Calculated properties

When the surface reaction CH2CH(CH)O* + O* ⟶ CHCH(CH)O* + OH* on the Ir(211) slab is calculated with optB88-vdW//rev-vdW-DF2 (remark: not checked against measurements), the reaction energy (each species adsorbed separately) is -0.06 eV.

We ran DFT (r2SCAN) on Hf3Ni7 [P-1] (r2SCAN structure, axes a < b < c) and found that its mean Fermi velocity is 2.23 ×10⁵ m/s.

When an O atom (neighbours Ga at 1.82 Å (which has 3 O), Zn at 1.88 Å (3 O), Zn at 1.94 Å (4 O); 3.16 Å from the defect) at an O vacancy holding one H (charge 0; as H on metal; the missing O was bonded to 1 Ga and 3 Zn; nearest metals Ga at 1.8 Å, Zn at 1.9 Å, Zn at 2.4 Å, Zn at 2.7 Å and Ga at 2.9 Å) in amorphous In-Ga-Zn oxide (In:Ga:Zn = 1:3:6) is calculated with HSE06 on r²SCAN geometries (remark: not checked against measurements; a learned potential made the glass; it may ionize in a larger cell; this form is never the stable one in HSE06), the isotropic ¹⁷O hyperfine coupling is -76.0 MHz, the principal ¹⁷O hyperfine value (smallest in size) is -62.0 MHz, the principal ¹⁷O hyperfine value (middle in size) is -62.0 MHz and the principal ¹⁷O hyperfine value (largest in size) is -104 MHz.

We ran r²SCAN-D4/SMD//B3LYP-D4 with 12 explicit outer waters on aqueous complex formation ([Sn(H2O)5]^2+ + CH2N5^- = [Sn(CH3N5)(OH)(H2O)2]^+ + 2 H2O) (ligand, in any protonation state: 5-aminotetrazolate) (remark: the same calculation in ωB97M-V/SMD missed its lab check; the method's mean absolute error on like measurements is 1.9 log units) and found that its log10 of the binding constant at 25 °C is 0.7.

We ran rev-vdW-DF2 with HSE06 band edges on a Mg-on-Al substitution in B3 AlSb (chemical potentials referenced to the elemental phases) (remark: not checked against measurements) and found that its formation energy with Fermi level in mid gap is 0.01 eV and its most stable charge with Fermi level in mid gap is -1 e.

When the reaction Ru(EtCp)2 → C14H17Ru* + H* (by C-H scission, and then H2O leaves to the gas, taking the surface's OH with it; Ru(EtCp)2 = bis(ethylcyclopentadienyl)ruthenium) on native copper oxide modeled as Cu2O(100) with 5.6 bridging OH nm⁻² (in-plane cell area 1.43 nm²) is calculated with rev-vdW-DF2//r²SCAN+rVV10 (remark: not checked against measurements), the reaction energy (from the separated reactants to the adsorbed products, with the surface annealed) is -0.74 eV, the reaction energy (from the separated reactants to the separated products, with the surface annealed) is -0.30 eV and the desorption energy of the gaseous product is 0.44 eV.

When an isolated neutral H–Pt atom pair (zero of energy at infinitely separated atoms, lowest electronic state obtained) is calculated with scalar-relativistic Hartree-Fock (remark: not checked against measurements), the interaction energy (0.07 Å apart) is 8432.2 eV, the interaction energy (0.1 Å apart) is 4796.6 eV, the interaction energy (0.125 Å apart) is 3276.6 eV, the interaction energy (0.15 Å apart) is 2338.5 eV, the interaction energy (0.2 Å apart) is 1295.8 eV and the interaction energy (0.25 Å apart) is 789.7 eV.

We ran DFT (r2SCAN) on a free-standing 1.24 nm thick (110) film of RuSi [Pm-3m] (6 atomic layers, 300 K, current along [1-10]) (remark: not checked against measurements) and found that its ballistic conductance per width is 7.73 G₀/nm, its ballistic conductance per cross-sectional area is 0.484 ×10¹⁵ S/m², its ratio to the bulk's ballistic conductance per area is 1.12 and its ratio to the bulk's conductivity (at the same constant relaxation time) is 0.835.

When a free-standing (111) film of 5 cation layers cut from cubic (Fm-3m) HfO2 (at +1.5% biaxial strain, bare, held to its symmetry) is calculated with r²SCAN+rVV10 (remark: not checked against measurements; keeps its phase only while its symmetry is held), the spacing between cation layers 1 and 2 (counted from the surface, mean of both faces) is 2.814 Å and the spacing between cation layers 2 and 3 (counted from the surface, mean of both faces) is 2.868 Å.

We ran r²SCAN+rVV10 on one Ne atom on free-standing monolayer h-BN with a triangular nine-atom hole (six B and three N) whose 9 rim atoms each carry one H (at the top of the permeation barrier) (remark: within the noise) and found that its harmonic wavenumber of the guest with the sheet held still (2nd highest mode) is 61 cm-1 and its real wavenumber along the path with the sheet held still is 28 cm-1.

When a surface O atom (bonded to H and Si, and to Hf of the adsorbate; level with the adsorbate-free surface's top heavy atom) beside the adsorbed product of the step O-Hf(OEt)3* + H2O → O-Hf(OH)(OEt)2* + EtOH (earlier: Hf(OEt)4 monomer binds at O-H and loses OEt as EtOH) on (101)-oriented α-cristobalite SiO2 with a single-silanol surface concentration of 4.9 × 10¹⁴ cm⁻² (coverage = 0.61/nm2) is calculated with r²SCAN on r²SCAN+rVV10 geometries (remark: the product may have lower forms), the Bader charge of O (ground state) is -1.45 e and the Bader charge of O (with the core hole, counting its charge) is -0.86 e.

We ran r²SCAN+rVV10 on wurtzite AlN with Yb on 16.7% of the cation sites (stress-free, one quasi-random Al40Yb8N48 cell, lowest unconstrained path found for polarization reversal in 48 formula units) (remark: 4f levels left out) and found that its volume per cation site (at the transition state) is 22.90 Å³, its c/a ratio (at the transition state) is 1.569 and its computed band gap (at the transition state) is 3.58 eV.

We ran DFT (r2SCAN) on Ta at the Σ5 (210)[001] symmetric tilt grain boundary in fcc Rh (substituting on the most open Rh site, one solute atom per 0.81 nm²) (remark: this method missed its lab check) and found that its segregation energy from a substitutional site in bulk Rh (negative if bound) is 0.15 eV.

When a Mg-on-Al substitution in alpha-Al2O3 (defects of charge -1, no scattering by free electrons or holes, mean over crystal directions) is calculated with r²SCAN + T-matrix and Boltzmann transport (remark: this method missed its lab check on dopants that give free carriers; the defect's scattering is probably a little low), the threshold defect concentration (lowering the lattice thermal conductivity at 300 K by 10%) is 3.3e+20 cm⁻³.

We ran PBE0-D3(BJ)//ωB97X-D3(BJ) on gaseous RhOBr2⁺ (triplet, cation of: dibromooxorhodium) and found that its electronic energy of the quintet relative to the triplet is 1.08 eV.

We ran ωB97M-V//r²SCAN+rVV10 on the reaction Zr(OCH3)2* + CH3OH(g) → Zr(OCH3)3* + H* (on O) at a top Zr atom (originally bonded to 6 O) on clean monoclinic ZrO2(-111) surface (1.33 nm² slab cell) (remark: not checked against measurements; a state may be metastable) and found that its reaction energy of the ligand's uptake is -1.08 eV.

We ran hybrid DFT (HSE06) on H_i near the SiO2/Si-strained Si0.75Ge0.25(001) interface (2.0 Å into the amorphous SiO2 from interface 2, bonded to 1 O at charge +1, bonded to 1 H at charge -1, Fermi level at the VBM of Si0.75Ge0.25, against H2 molecules) (remark: one site in one model; the defect moves or rebonds away from this site; not checked against measurements) and found that its formation energy (charge 0) is 1.39 eV.

We ran hybrid DFT (HSE06) on an O atom (bonded to 2 Si at 1.63 to 1.64 Å with an angle of 121°; 2.8 Å from the defect's centre; 2.1 Å into the amorphous SiO2 from the interface) at an O vacancy (charge 0; 2.5 Å into the amorphous SiO2 from the interface) in a stack of Si(110)–SiO2 interface (remark: one small model of the interface) and found that its intrinsic-atomic-orbital (IAO) charge of O (ground state) is -0.93 e.

When an isolated pair of neutral Hf and Ir atoms (lowest electronic state found, spin-unrestricted) is calculated with scalar-relativistic r²SCAN, the net number of unpaired spins (1.8 Å apart) is 1 and the net number of unpaired spins (2 Å apart) is 1.

We ran scalar-relativistic CCSD(T) on an isolated neutral Li–Br atom pair (zero of energy at infinitely separated atoms, lowest electronic state obtained) (remark: not checked against measurements; less sure, as one determinant describes the pair poorly) and found that its interaction energy (0.125 Å apart) is 5119.2 eV and its interaction energy (0.15 Å apart) is 3708.6 eV.

When initially bare GaAs(110), after adsorbing 0.7 HF per nm² (1.35 nm² cell) is calculated with r²SCAN+rVV10, the mean Bader charge before the modification (surface Ga bonded to 1 F of the added atoms) is 0.68 e, the mean Bader charge after the modification (surface Ga bonded to 1 F of the added atoms) is 1.14 e, the mean length of the intact back bonds to As before the modification (surface Ga bonded to 1 F of the added atoms) is 2.416 Å and the mean length of the intact back bonds to As after the modification (surface Ga bonded to 1 F of the added atoms) is 2.468 Å.

When the reaction SiH4(g) + Cl* → H* + SiH3Cl(g) (exchange with a surface group; the two bonds swap partners) at a surface Si atom on Cl-covered Si(001)-2×1, with one C atom just under the site (2.36 nm² cell) is calculated with transition-state theory on HSE06-D3(BJ)//r²SCAN+rVV10 (remark: not checked against measurements), the log10 of the rate of crossing the barrier in s⁻¹ (from the gas at 1 Torr, per free site, 400 °C) is -7.4, the log10 of the rate of crossing the barrier in s⁻¹ (from the gas at 1 Torr, per free site, 600 °C) is -5.1, the log10 of the rate of crossing the barrier in s⁻¹ (from the gas at 1 Torr, per free site, 800 °C) is -3.6 and the log10 of the rate of crossing the barrier in s⁻¹ (from the gas at 1 Torr, per free site, 1000 °C) is -2.5.

When a surface Co atom (bonded to 7 Si, and to W of the adsorbate; 0.2 Å below the adsorbate-free surface's top heavy atom) beside reacted WF6 (split into F5W (on Co and Si) and F (on Si)) on clean CoSi2(111) with the surface stacking sequence Si/Co/Si (coverage = 0.91/nm2) is calculated with RPBE ΔSCF on r²SCAN+rVV10 geometries (remark: its lab check passed, but had no case like this; its calibration, in a metal, may not carry over; other products may be lower), the core-level Co 2p3/2 binding energy (from the Fermi level, calibrated to one measured line) is 779.29 eV.

We ran DFT (r2SCAN) on the coincidence interface of Mo(110) with bcc Ta(110) (coincidence lattice with 9:8 surface cells, θ = 19.5°, ε(Ta) = 1.1%, 1.1%) (remark: this method missed its lab check; an idealized interface; a lower structure may exist; an atom of the conductor has entered the other material) and found that its work of adhesion is 5.01 J/m² and its work of separation (each face keeping its interfacial atoms) is 5.29 J/m².